Task: estimate the r2SCAN+rVV10 result for Li2S(110) [Fm-3m] deposited on BaSrTi2O6(100) [I4mm] [perovskite (110)].
Answer: work of separation 1.21 J m⁻², minimum interfacial distance 1.98 Å and dipole potential step across the interface 0.951 eV

Task: estimate the r2SCAN+rVV10 result for NbRh3(110) [Pm-3m] deposited on InSe(0001) [P6_3/mmc] (remark: this method failed a lab check: work of separation).
Answer: work of separation 1.97 J m⁻²